Within DFT (r2SCAN), the (0001) surface plane of Zr5Cd2PbB8 (P3m1) (remark: perhaps lowered by a distortion) is found to have a surface energy σ of 0.7 J/m².
Within r²SCAN+rVV10, the (001) surface of Ta2Te (P4/nmm) is found to have a surface energy σ of 0.3 J/m².
Within r²SCAN+rVV10, the (001) surface plane of Mg(BF4)2 (C2/m) is found to have a surface energy σ of 0.2 J/m².
The (101) surface plane of BaLaCuS3 (Pnma) was studied in DFT (r2SCAN), where its surface energy σ equals 0.6 J/m².